Task: estimate the GGA-PBEsol result for SnNi₂Mg₂ [#127].
Answer: density of states within about 0.2 eV of the Fermi level 0.610 states/eV per atom

Task: estimate the GGA-PBE result for a two-dimensional structure of GeSnS₂Se₂ (remark: without LO-TO splitting).
Answer: top optical phonon 336 cm⁻¹

Task: estimate the GGA-PBE result for Ga₂TeS [#166].
Answer: volume 22.0 Å³ per atom

Task: estimate the HSE result for ZnMnS₂ [#8].
Answer: net moment 0.00 μB per atom

Q: What does GGA-PBEsol give for Al₂Cu₃Co₂ [#160] (+0.5% biaxial strain in the (0001) plane)?
A: The net moment is 0.37 μB per atom.

Q: What does EAM (force field) give for Al₂Cu₂Pt [#160] (remark: doubtful: it relaxed to a cell whose proportions differ from the given one's by over 8%)?
A: The bulk modulus is 119 GPa.

Q: What does GGA-PBEsol give for Mo₂Nb₂CN₃ [#10]?
A: The density of states within about 0.2 eV of the Fermi level is 0.272 states/eV per atom.

Task: estimate the r²SCAN result for Al₃Cu₄Ag₃ [#156] (+3% biaxial strain in the (0001) plane).
Answer: volume 14.9 Å³ per atom